DFT results

According to r2SCAN, orthorhombic Ti4PdAu (Cmmm) has a lattice constant a of 4.171 Å, a lattice constant b of 11.36 Å, a lattice constant c of 4.172 Å, a density of 8.310 g/cm³ and a mean distance to the nearest neighbour of 2.811 Å.
According to PBEsol, Hf3CN2 (P-3m1) has a Drude plasma energy (along c) of 7.564 eV, a resistivity times mean free path, ρλ (mean over directions) of 8.460 10⁻¹⁶ Ω m², a resistivity times mean free path, ρλ (in the basal plane) of 8.394 10⁻¹⁶ Ω m², a resistivity times mean free path, ρλ (along c) of 8.596 10⁻¹⁶ Ω m², a Poisson's ratio (Hill average) of 0.221 and a longitudinal speed of sound in a polycrystal of 6.156 km/s.
According to r2SCAN, trigonal ordered Cd2PbS0.5Se2.5 (P3m1) has a volume of 31.2 Å³/atom.
At the HSE06 level, Ir8PdPt (P4/m) shows a density of states within about 0.4 eV of the Fermi level of 0.808 states/eV per atom, a highest zone-centre vibration of the computed cell of 214.4 cm⁻¹ and an energy of mixing from Ir4Pt and Ir4Pd in the I4/m structure of -0.664 meV/atom.
According to evGW0@r2SCAN, cinnabar (HgS) (P3221) (-0.75% uniaxial strain along [0001]) has a calculated band gap of 2.50 eV. Experimentally, unstrained HgS (P3121) has a band gap of 2.0 eV (red form).
According to r2SCAN, tetragonal CdNbAu2 (P4/mmm) has a formation energy of -0.18 eV/atom.
According to PBEsol, tetragonal ordered Al0.5In0.5Sc (P4/mmm) has a formation energy of -0.46 eV/atom.
At the SevenNet-l3i5 (machine-learned potential) level, rhombohedral La2InFeO6 (R-3) (with the lattice vectors of La2GaFeO6) shows a lowest optical phonon at the zone centre (negative if imaginary) of -39.30 cm⁻¹.